Computed values

zirconium mononitride (ZrN) [No. 225] (using the TiN cell parameters) was studied in DFT (PBE) (remark: without LO-TO splitting), where its top optical phonon equals 712 cm-1.
Within DFT (PBEsol), Al3Sc4N7 [No. 71] is found to have a hole mass (harmonic mean over directions) of 0.410 m_e.
Within GW (G0W0 from PBE), AlInN2 [No. 166] (+1% biaxial strain parallel to (0001)) is found to have a calculated smallest direct gap of 3.092 eV. When Al0.5In0.5N (alloy, wurtzite, P63mc) is measured, the optical gap is 2.56 eV (film, sputtered on sapphire, degenerate n-type 10^20-10^21 cm-3, Burstein-Moss shifted).
Within mBJ, YSc2InN4 [I-4m2] (+2.4% biaxial strain in the (110) plane, other dimensions held) is found to have a calculated smallest direct gap of 1.562 eV.